First-principles data

We ran rev-vdW-DF2 on a sheet of pyrochroite H2MnO2 (P-3m1) (3 layers) (remark: not the ground state) and found that its largest atomic spin magnetic moment is 4.500 μB.

We ran optB88-vdW on a 2D sheet of MnBi₂Te₄ (R-3m) (thickness 1 layer) and found that its largest atomic spin magnetic moment is 4.348 μB.

We ran HSEsol on the Sb_Mo defect in ordered W₀.₅Mo₀.₅S₁.₅Se₀.₅ (P3m1) (substitution level 1/4) and found that its largest atomic spin magnetic moment is 0.253 μB.

When NiTiTa₂O₈ (Imm2) is calculated with PBEsol+U, the largest atomic spin magnetic moment is 1.763 μB.